Experimentally, undoped Ca2SnO4 (Pbam) has a band gap of 5.05 eV. At the HSE06 level, Se substituting for Sn in Ca2SnO4 (Pbam) (1 in 4) shows a theoretical width of the largest electronic gap close to EF of 3.666 eV and a theoretical occupied-unoccupied gap of 3.666 eV.
According to HSE06, CaZnSbH (R-3m) has a theoretical width of the largest electronic gap close to EF of 1.131 eV and a theoretical occupied-unoccupied gap of 1.131 eV.
Experimentally, undoped Mg2Ge (antifluorite, Fm-3m) has a band gap of 0.54 eV (298 K, indirect). At the DD-r²SCANH level, molybdenum incorporated on the magnesium sublattice in antifluorite Mg2Ge (1 in 32) (remark: doubtful: the k-mesh, or the interpolation on it, may be too coarse) shows a theoretical width of the largest electronic gap close to EF of 0.210 eV, a theoretical occupied-unoccupied gap of 0.210 eV and a maximum site-projected spin moment of 1.958 μB.
According to MGGAC, a neutral arsenic monovacancy in Al2BP2As (P3m1) (54-atom cell) has a theoretical width of the largest electronic gap close to EF of 0.309 eV and a theoretical occupied-unoccupied gap of 0.000 eV.
According to PBEsol, In2Al2P3As (Cmm2) has a theoretical width of the largest electronic gap close to EF of 1.194 eV and a theoretical occupied-unoccupied gap of 1.194 eV.
At the HSE06 level, Cu2CdSiS3Se (Cm) shows a theoretical width of the largest electronic gap close to EF of 2.094 eV and a theoretical occupied-unoccupied gap of 2.094 eV.
At the PBEsol level, Cu substituting for Cd in CdZnTe2 (R3m) (1 in 7) shows a theoretical width of the largest electronic gap close to EF of 0.691 eV and a theoretical occupied-unoccupied gap of 0.000 eV.
According to evGW0@r²SCAN, selenium incorporated on the sulfur sublattice in Ca2SCl2 (R-3m) (1 in 7) has a theoretical width of the largest electronic gap close to EF of 6.593 eV and a theoretical occupied-unoccupied gap of 6.593 eV.